First-principles data

We ran DD-r2SCANH with spin-orbit coupling on thiogallate-type cadmium aluminum selenide and found that its excess of the least direct gap over the band gap by DD-r2SCANH is 0.00 eV.

When B6As (space group R-3m) is calculated with DD-r2SCANH with spin-orbit coupling, the excess of the least direct gap over the band gap by DD-r2SCANH is 0.18 eV.

When kesterite Cu2BeSnS4 is calculated with DD-r2SCANH with spin-orbit coupling, the excess of the least direct gap over the band gap by DD-r2SCANH is 0.00 eV.

When ThAgPO (space group R-3m) is calculated with DD-r2SCANH with spin-orbit coupling, the excess of the least direct gap over the band gap by DD-r2SCANH is 0.14 eV.